Calculated properties

amorphous In-Ga-Zn-O (In:Ga:Zn = 2:1:3), Zn atom (bonded to 4 O; 3.53 Å from the defect) at an O vacancy holding two H (charge 0; as two H on metals; the missing O was bonded to 4 In; nearest metals In at 2.2 Å, In at 2.3 Å, In at 2.4 Å, In at 2.8 Å and Zn at 3.0 Å); r2SCAN meta-GGA (remark: not checked against measurements; a learned potential made the glass; with the core hole its sign may differ); initial-state Zn 1s core-level shift (CLS) from the mean Zn binding energy in the defect-free film -0.44 eV; ΔE_B(Zn 1s, initial state) with respect to the same site in the defect-free cell 0.05 eV
gas-phase reaction MoH2Cp2 + Si(NH2)(OSiH3)3 → MoH2(NH2)Cp + Si(OSiH3)3(cyclo[CHCHCHCHCH]), second reactant: a molecular model of an amino group on oxide; surface modeled: silicon oxynitride; ωB97M-V//ωB97X-D3(BJ) (remark: not checked against measurements; the saddle lies below the separated products; another of the model's groups binds in the highest saddle, which may lie too low; part of the path wasn't followed, so the barrier may be higher); Δ‡H at 298 K referenced to the separated reactants (singlet reaction path) 226.6 kJ mol⁻¹
amorphous In-Ga-Zn oxide (In:Ga:Zn = 1:1:2), Zn atom (with a share of the trapped electrons; neighbours O at 1.97, 2.03 and 2.08 Å; nearest metal Zn at 2.42 Å; 1.64 Å from the defect) at an O vacancy with one H 2.4 Å away (charge -1; as H on metal; the missing O was bonded to 1 In, 1 Ga and 2 Zn; the metals nearest to the vacant site are Zn at 1.5 Å, Zn at 1.6 Å, In at 2.0 Å, Ga at 3.0 Å and Ga at 3.6 Å); LAK ΔSCF on r2SCAN geometries (remark: not checked against measurements; a learned potential made the glass; it may ionize in a larger cell; metals trap two of the electrons, and in HSE06 such forms are almost never as stable as charge +1; includes a lasting rearrangement of the glass; without the cell's charged background, about 0.2 eV higher per unit of positive charge); Zn 2p XPS binding energy shift vs. the mean over Zn atoms in the defect-free film -0.39 eV
one Cs atom on free-standing monolayer GaSe with one Se vacancy in the upper face; HSE06+rVV10 on r2SCAN+rVV10 geometries (remark: the same calculation in r2SCAN+rVV10 missed its lab check; may not be converged); energy of the transition state for crossing the sheet, with the free atom as zero 2.36 eV; transition-state energy for passing through the sheet, relative to an adatom on the pristine sheet 3.62 eV
a shorted capacitor of tetragonal (P4mm) BaTiO3 (001) between Fe(001) electrodes, 16 cation planes thick, ending in TiO2 below and BaO above, bcc Fe strained to fit the film, abrupt single-domain model, polarized away from the top interface, reached by spontaneous reversal from the opposite polarity, planes counted from the interface that the polarization points away from; r2SCAN+rVV10 (remark: not checked against measurements); DOS at the Fermi level in cation layer 1 0.018 per eV per cation; DOS at the Fermi level in cation layer 2 0.18 per eV per cation; DOS at the Fermi level in cation layer 3 0.0016 per eV per cation; DOS at the Fermi level in cation layer 4 0.073 per eV per cation; DOS at the Fermi level in cation layer 5 0.00094 per eV per cation; DOS at the Fermi level in cation layer 6 0.073 per eV per cation
O interstitial near the interface of noncrystalline SiO2 on noncrystalline InGaZnO4 (model 2), 6.3 Å into the amorphous InGaZnO4 from interface 2, bonded to 1 Ga + 1 In + 1 Zn at charge +2, bonded to 1 Ga + 1 In + 1 Zn at charge -2, Fermi level at the VBM of amorphous InGaZnO4, against O2 molecules; HISS (remark: one site in one model; the defect moves or rebonds away from this site; not converged with the cell's size; its depth differs with its charge; not checked against measurements); formation energy, charge state -2 5.51 eV
α-Al2O3 [R-3c], C on Al's site next to La on Al's site, charge 0, spin 1/2, about C1 symmetry, nucleus: Al with 6 O at 1.76 to 2.05 Å, 2.44 Å from the atom with the most spin; HSE06 hybrid DFT (remark: the isotropic part lacks core polarization); aluminum-27 A-tensor principal value closest to zero 12.1 MHz; principal ²⁷Al hyperfine coupling of second-largest magnitude 12.5 MHz; ²⁷Al principal hyperfine constant A_ii (largest in magnitude) 15.9 MHz
m-zirconium(IV) oxide, (Cl_O + Mg_Zr) complex, charge +3, on the O site with 3 Zr at 2.05 to 2.16 Å, atom: Cl with 2 O at 1.64 to 1.65 Å, 1 Mg at 2.44 Å and 4 Zr at 2.82 to 3.16 Å, part of the defect; r2SCAN ΔSCF (remark: such values missed their lab check, which had only other elements); ΔE_B(Cl 2p) relative to Cl_O (q = +1) 4.42 eV; initial-state contribution to the Cl 2p core-level shift relative to substitutional Cl on the O site in charge state +1 4.89 eV; final-state contribution to the Cl 2p core-level shift relative to Cl on the O site in charge state +1 -0.47 eV